Computed values

With RPBE at r²SCAN's lattice, we obtain for the Cu_i-C_O complex in monoclinic hafnium dioxide (P21/c, No. 14) (charge 0, at a 4-fold site of O, C1 symmetry) a d(C–Cu) at the defect of 1.871 angstrom.